MoRu₃ (P6₃/mmc), (0001) slab, 8.6 Å slab by r²SCAN -> workfunction 4.6 eV